Calculated properties

Ru3Co5 (Cmmm) was studied in PET-OMat-S (machine-learned potential) (remark: without LO-TO splitting), where its top zone-centre optical mode equals 242 cm^-1. Ba2IrZnSe6 (Fm-3m) was studied in r²SCAN, where its lattice parameter along the a axis equals 10.10 Å, its ρ equals 6.479 g/cm3 and its ⟨d_NN⟩ equals 2.717 Å. Within r2SCAN+SOC, W3Te4 (P63/m) (remark: doubtful: it includes the strain energy of another functional's geometry) is found to have a heat of formation of 0.30 eV atom⁻¹. MnRhNi6 (Fmmm) was studied in PBEsol, where its total magnetic moment per atom equals 0.93 μ_B/atom. SrNiRuGe2 (I-4m2) was studied in HSE06 (remark: doubtful: it includes the strain energy of another functional's geometry), where its heat of formation equals -0.56 eV atom⁻¹. CoTi2O4 (Fd-3m) was studied in LDA (remark: doubtful: it includes the strain energy of another functional's geometry), where its heat of formation equals -2.63 eV atom⁻¹. SnPbSi4CGe5 (R3) (+0.8% (0001) biaxial strain) was studied in r²SCAN, where its D(E) averaged from about 0.4 eV below to about 0.4 eV above E_F equals 0.135 states/eV per atom, its strain energy equals 1.244 meV atom⁻¹ and its average in-plane stress (tensile positive) equals 1.311 GPa. Ti2PdNi3Al2 (P3m1) (+1% axial strain in the [1-100] direction) was studied in r²SCAN, where its D(E) averaged from about 0.2 eV below to about 0.2 eV above E_F equals 0.665 states/eV per atom, its strain energy equals 0.833 meV atom⁻¹ and its uniaxial normal stress (compression negative) equals 2.005 GPa.